Calculated properties

Ba3ZnNb2O9 (P-3m1) was studied in r²SCAN, where its shear modulus of elasticity equals 72 GPa and its Young modulus equals 185 GPa.

Within r2SCAN+U, O3-NaVO2 is found to have a shear modulus of elasticity of 83 GPa and a Young modulus of 205 GPa.

Within r²SCAN, NaCl-type scandium(II) oxide is found to have a shear modulus of elasticity of 109 GPa and a Young modulus of 276 GPa.

intermetallic ZrNb2Fe9 (R-3m, no. 166) was studied in r²SCAN, where its shear modulus of elasticity equals 93 GPa and its Young modulus equals 234 GPa.

Within r²SCAN, Zr4SnC2 (Cmcm) is found to have a shear modulus of elasticity of 92 GPa and a Young modulus of 231 GPa.

Within r²SCAN, magnesium zirconium carbide (MgZr3C2) (P63/mmc, no. 194) is found to have a shear modulus of elasticity of 44 GPa and a Young modulus of 117 GPa.

ternary skutterudite Ge3Ir2S3 (R-3, no. 148) was studied in r2SCAN+rVV10, where its shear modulus of elasticity equals 88 GPa and its Young modulus equals 219 GPa.

Within r²SCAN, FeIr3 (I4/mmm) is found to have a shear modulus of elasticity of 167 GPa and a Young modulus of 425 GPa.

yttrium nickel silicide (Y3NiSi3) (Imm2, no. 44) was studied in r²SCAN, where its shear modulus of elasticity equals 56 GPa and its Young modulus equals 142 GPa.

Ca3PbN (Pm-3m) was studied in r²SCAN, where its shear modulus of elasticity equals 40 GPa and its Young modulus equals 96 GPa.

BaS3 (barium trisulfide) (P21212, no. 18) was studied in r2SCAN+rVV10, where its shear modulus of elasticity equals 21 GPa and its Young modulus equals 53 GPa.

intermetallic MoZn (Fd-3m, no. 227) was studied in r²SCAN, where its shear modulus of elasticity equals 78 GPa and its Young modulus equals 200 GPa.